Calculated properties

crystal	symmetry	system	theory	remark	result	measured
KTlH2Br4	I422	-	PET-MAD-S 1.6 (machine-learned potential)	-	shear modulus (Hill average) 7.40 GPa; Young's modulus (Hill average) 19.07 GPa; elastic constant C11 28.90 GPa; elastic constant C12 14.58 GPa; elastic constant C13 9.66 GPa; elastic constant C33 17.07 GPa	-
columbite TiO₂	-	uniaxial [010] strain of +2.4%, laterally clamped	DFT (r2SCAN)	-	lowest optical phonon at the zone centre (negative if imaginary) 133.7 cm⁻¹; mean electronic relative permittivity 6.632; long-wavelength refractive index (mean over directions) 2.575	unstrained TiO2 (phase not stated): refractive index 2.71 (average index); unstrained TiO2 (rutile, P42/mnm): electronic permittivity 7 (single crystal, direction not clearly stated)
Hf₂CO	P4/mmm, no. 123	-	DFT (PBEsol)	-	elastic Debye temperature 465.4 K	-
Y₄AgZn	P4/mmm, no. 123	-	DFT (r2SCAN)	-	density of states within about 0.2 eV of the Fermi level 1.294 states/eV per atom; Drude plasma energy (mean over directions) 2.518 eV; Drude plasma energy (in the basal plane) 2.736 eV; Drude plasma energy (along c) 2.013 eV; resistivity times mean free path, ρλ (mean over directions) 22.30 10⁻¹⁶ Ω m²; resistivity times mean free path, ρλ (in the basal plane) 20.80 10⁻¹⁶ Ω m²	-
NbIrCo	P63/mmc	-	DFT-LDA	-	formation energy -0.4 eV per atom	-
Ta₃Rh₅	Cmmm, no. 65	(001) biaxial strain, ε = +0.8%	DFT (r2SCAN)	-	lowest optical phonon at the zone centre (negative if imaginary) 103.2 cm⁻¹	-
MoMn₂Al	Fm3̄m, no. 225	(001) biaxial strain, ε = -1.5%	MACE-MPA-0 (machine-learned potential)	without LO-TO splitting	highest zone-center phonon 358 cm⁻¹	-
Zn₃GaO₄	I4̄2m, no. 121	-	DFT (r2SCAN)	-	phonon-limited resistivity at 300 K 19 μΩ cm	-